Computed values

[vdW-DF2] Hf(OiPr)4 adsorbed on Ru(0001), with a quarter layer of O in hcp hollows (2×2), molecularly adsorbed at 0.57 per nm² (remark: not checked against measurements; counts from the monomer, though the vapour can be largely dimers): adsorption energy (negative if bound) = -1.93 eV
[r²SCAN+rVV10] Sn(NMe2)4 adsorbed on Mo(110), with half a layer of O in threefold hollows (2×1), molecularly adsorbed at 0.89 per nm² (remark: not checked against measurements): adsorption energy (negative if bound) = -2.90 eV
[transition-state theory on r²SCAN+rVV10] amorphous Ta2O5 with 4.7 OH/nm², reaction [C6H5N]H* + HfCl4 → [C6H5N]HfCl3* + HCl at a full inhibitor layer of aniline (bound by aniline + OH* → C6H6N* + H2O; 3.9 per nm²), supercell area 1.27 nm², p_gas = 10 Pa (remark: not checked against measurements; one patch of a glass that a learned potential made; the slab has a lower form; with estimated vibrations): Arrhenius activation energy of the reaction from the adsorbed state (250 °C) = 1.96 eV, log10 of the prefactor of the reaction from the adsorbed state in s⁻¹ (250 °C) = 13.1, log10 of the rate constant of the reaction from the adsorbed state in s⁻¹ (250 °C) = -5.8, log10 of the reverse rate constant in s⁻¹ (250 °C) = 10.3, log10 of the reaction probability per collision (250 °C) = -17.3
[r²SCAN with HSE06 band edges] alpha-silicon nitride, carbon interstitial (remark: a lower state may be missing; a further charge may be stable): lowest stable charge = -2 e
[r²SCAN] tungsten disilicide (WSi2) (space group I4/mmm), cleavage fracture on (100) planes, C11b-type, cleavage between two mixed W–Si planes spaced 1.61 Å apart: density of broken bonds = 47.9 per nm², longitudinal elastic stiffness along the plane's normal = 457 GPa
[rev-vdW-DF2] CHNH(ads) → CNH(ads) + H(ads) on Si-terminated NiSi2(111): C-H distance in the transition state (breaking bond) = 1.68 Å, magnitude of the transition state's imaginary frequency (rigid slab) = 955 cm-1, net Bader charge on the adsorbate in the transition state = -1.73 e, zero-point correction to the forward barrier = -0.15 eV
[scalar-relativistic r²SCAN] Ti + Ag system (two neutral atoms in free space), lowest state found, repulsive part of V(R), classical collision of moving Ag with stationary Ti, lab-frame projectile energy (remark: not checked against measurements): nuclear stopping cross section (at 325 eV) = 557 eV Å², nuclear stopping cross section (at 976 eV) = 1030 eV Å², nuclear stopping cross section (at 3253 eV) = 1910 eV Å², nuclear stopping cross section (at 9760 eV) = 2950 eV Å²
[B2GP-PLYP-D3(BJ)//ωB97X-D3(BJ)] the gas-phase dissociative ionization e⁻ + ZnPh → Zn⁺ + Ph + 2 e⁻ (remark: not checked against measurements): thermochemical threshold energy at 0 K = 10.40 eV